Computed values

The reaction RuCpEt(CO)2 → Ru(C5H5)Et(CO)* + CO* (RuCpEt(CO)2 = dicarbonyl(cyclopentadienyl)(ethyl)ruthenium) on bare W(110) (1.13 nm² cell, gas at 10 Pa) was studied in transition-state theory on rev-vdW-DF2//r2SCAN+rVV10 (remark: this method missed its lab check on sticking probabilities; a higher saddle may lie on the way; an unconfirmed saddle; with estimated vibrations), where its log₁₀ of the net reaction rate per surface site (s⁻¹) at 150 °C, side reactions ignored equals 4.2, its log₁₀ of the net reaction rate per surface site (s⁻¹) at 250 °C, side reactions ignored equals 4.1, its log₁₀ of the net reaction rate per surface site (s⁻¹) at 350 °C, side reactions ignored equals 4.0 and its log₁₀ of the net reaction rate per surface site (s⁻¹) at 450 °C, side reactions ignored equals 3.6.
Within transition-state theory on HSE06-D3(BJ)//r2SCAN+rVV10, the reaction [C4H9O3P]H* + Mo(NtBu)2(NMe2)2 → [C4H9O3P]Mo(NtBu)2(NMe2)* + HNMe2 (Mo(NtBu)2(NMe2)2 = bis(tert-butylimido)bis(dimethylamido)molybdenum) at a full inhibitor layer of butylphosphonic acid (bound by BuPO3H2 + OH* → PC4H10O3* + H2O; 3.4 per nm²) on amorphous SiO₂ with 4.1 OH/nm² (1.45 nm² cell, gas at 10 Pa) (remark: not checked against measurements; from a constrained structure, not a true saddle; one patch of a glass that a learned potential made; the slab has a lower form; with estimated vibrations) is found to have a log₁₀ of the net reaction rate per surface site (s⁻¹) at 150 °C, side reactions ignored of 0.4, a log₁₀ of the net reaction rate per surface site (s⁻¹) at 250 °C, side reactions ignored of -1.2 and a log₁₀ of the net reaction rate per surface site (s⁻¹) at 350 °C, side reactions ignored of -2.2.
The reaction Ru(acac)2(CO)2 → Ru(acac)2(CO)* + CO (Ru(acac)2(CO)2 = bis(acetylacetonato)dicarbonylruthenium) on amorphous MoO₃, OH coverage 4.1 nm⁻² (native MoOx model) (1.46 nm² cell, gas at 10 Pa) was studied in transition-state theory on optB88-vdW//r2SCAN+rVV10 (remark: r2SCAN+rVV10 missed its lab check on sticking probabilities; an upper limit; from a constrained structure, not a true saddle; its electronic state is in doubt; one patch of a glass that a learned potential made; with estimated vibrations), where its log₁₀ of the net reaction rate per surface site (s⁻¹) at 150 °C, side reactions ignored equals -10.0, its log₁₀ of the net reaction rate per surface site (s⁻¹) at 250 °C, side reactions ignored equals -8.9, its log₁₀ of the net reaction rate per surface site (s⁻¹) at 350 °C, side reactions ignored equals -8.2 and its log₁₀ of the net reaction rate per surface site (s⁻¹) at 450 °C, side reactions ignored equals -7.6.
The reaction O-H* + SiH3Me → O-SiH2Me* + H2 (SiH3Me = methylsilane) on amorphous HfO2 with 6.7 OH per nm² (1.19 nm² cell, gas at 10 Pa) was studied in transition-state theory on ωB97M-V//r2SCAN+rVV10 (remark: r2SCAN+rVV10 missed its lab check on sticking probabilities; one patch of a glass that a learned potential made; other bonds change too), where its log₁₀ of the net reaction rate per surface site (s⁻¹) at 150 °C, side reactions ignored equals -3.4, its log₁₀ of the net reaction rate per surface site (s⁻¹) at 250 °C, side reactions ignored equals -2.8, its log₁₀ of the net reaction rate per surface site (s⁻¹) at 350 °C, side reactions ignored equals -2.4 and its log₁₀ of the net reaction rate per surface site (s⁻¹) at 450 °C, side reactions ignored equals -2.1.
The reaction Hf(NMe2)4 → Hf(NMe2)3* + NMe2* (Hf(NMe2)4 = tetrakis(dimethylamido)hafnium) at a full inhibitor layer of ethanol (bound by EtOH → C2H5O* + ½ H2; 4.7 per nm²), less one molecule per cell, on bare Cu(111) surface (1.48 nm² cell, gas at 10 Pa) was studied in transition-state theory on rev-vdW-DF2//r2SCAN+rVV10 (remark: not checked against measurements; a product has no bond to the surface, and might desorb; an unconfirmed saddle; includes a rearrangement of the surface; the inhibitors move aside, over an unknown barrier; the product can fall back, so it assumes a further step that takes 1 s; with estimated vibrations), where its log₁₀ of the net reaction rate per surface site (s⁻¹) at 150 °C, side reactions ignored equals -10.8, its log₁₀ of the net reaction rate per surface site (s⁻¹) at 250 °C, side reactions ignored equals -10.2 and its log₁₀ of the net reaction rate per surface site (s⁻¹) at 350 °C, side reactions ignored equals -11.4.
Within transition-state theory on r2SCAN+rVV10, the reaction HfCp(NMe2)3 → C11H22HfN3* + H* (by C-H scission; HfCp(NMe2)3 = (cyclopentadienyl)tris(dimethylamido)hafnium) at a full inhibitor layer of pivalic acid (bound by tBuCOOH → C5H9O2* + ½ H2; 3.8 per nm²) on bare Ru(0001) surface (1.57 nm² cell, gas at 10 Pa) (remark: not checked against measurements; a product has no bond to the surface, and might desorb; assumes that the H is carried off; with estimated vibrations) is found to have a log₁₀ of the net reaction rate per surface site (s⁻¹) at 150 °C, side reactions ignored of -22.2, a log₁₀ of the net reaction rate per surface site (s⁻¹) at 250 °C, side reactions ignored of -19.3 and a log₁₀ of the net reaction rate per surface site (s⁻¹) at 350 °C, side reactions ignored of -17.3.
Within transition-state theory on optB88-vdW//r2SCAN+rVV10, the reaction [C2H4S2]H* + HfCl4 → [C2H4S2]HfCl3* + HCl at a full inhibitor layer of 1,2-ethanedithiol (bound by ethanedithiol + NH2* → C2H5S2* + NH3; 3.4 per nm²), less one molecule per cell, on amorphous Si3N4 with 4.3 NH2 and 4.3 NH per nm² (1.16 nm² cell, gas at 10 Pa) (remark: not checked against measurements; a lower path may exist; its edge-sharing tetrahedra may be unusually reactive; one patch of a glass that a learned potential made; the reference layer relaxed to a lower form; the slab has a lower form; with estimated vibrations) is found to have a log₁₀ of the net reaction rate per surface site (s⁻¹) at 150 °C, side reactions ignored of -3.2, a log₁₀ of the net reaction rate per surface site (s⁻¹) at 250 °C, side reactions ignored of -1.9 and a log₁₀ of the net reaction rate per surface site (s⁻¹) at 350 °C, side reactions ignored of -1.7.
Within transition-state theory on optB88-vdW//r2SCAN+rVV10, the reaction O-H* + Mo(MeCp)(CO)2(NO) → O-Mo(CO)2(NO)* + MeCpH (Mo(MeCp)(CO)2(NO) = dicarbonyl(methylcyclopentadienyl)(nitrosyl)molybdenum) at a full inhibitor layer of bis(dimethylamino)dimethylsilane (bound by SiMe2(NMe2)2 + H* → SiC4H12N* + C2H7N; 1.8 per nm²), less one molecule per cell, on amorphous Al2O3 with 7.2 OH per nm² (1.11 nm² cell, gas at 10 Pa) (remark: not checked against measurements; one patch of a glass that a learned potential made; the slab has a lower form; with estimated vibrations) is found to have a log₁₀ of the net reaction rate per surface site (s⁻¹) at 150 °C, side reactions ignored of -5.1, a log₁₀ of the net reaction rate per surface site (s⁻¹) at 250 °C, side reactions ignored of -4.6 and a log₁₀ of the net reaction rate per surface site (s⁻¹) at 350 °C, side reactions ignored of -4.2.
The reaction [C5HF6O2]* + Ru(tmm)(CO)3 → [C5HF6O2]Ru(tmm)(CO)2* + CO (Ru(tmm)(CO)3 = tricarbonyl(trimethylenemethane)ruthenium) at a full inhibitor layer of hexafluoroacetylacetone (enol) (bound by Hhfac → C5HO2F6* + ½ H2; 2.8 per nm²) on bare TiN(100) (1.78 nm² cell, gas at 10 Pa) was studied in transition-state theory on r2SCAN+rVV10 (remark: not checked against measurements; from a constrained structure, not a true saddle; its electronic state is in doubt; the final products' energy is unknown; with estimated vibrations), where its log₁₀ of the net reaction rate per surface site (s⁻¹) at 150 °C, side reactions ignored equals -63.1, its log₁₀ of the net reaction rate per surface site (s⁻¹) at 250 °C, side reactions ignored equals -51.5 and its log₁₀ of the net reaction rate per surface site (s⁻¹) at 350 °C, side reactions ignored equals -43.6.
The reaction [C6H5N]H* + AlEt3 → [C6H5N]AlEt2* + C2H6 (AlEt3 = triethylaluminium) at a full inhibitor layer of aniline (bound by aniline → C6H6N* + ½ H2; 2.6 per nm²) on bare Mo(110) surface (1.54 nm² cell, gas at 10 Pa) was studied in transition-state theory on r2SCAN+rVV10 (remark: not checked against measurements; with estimated vibrations), where its log₁₀ of the net reaction rate per surface site (s⁻¹) at 150 °C, side reactions ignored equals -2.0, its log₁₀ of the net reaction rate per surface site (s⁻¹) at 250 °C, side reactions ignored equals -2.1 and its log₁₀ of the net reaction rate per surface site (s⁻¹) at 350 °C, side reactions ignored equals -2.2.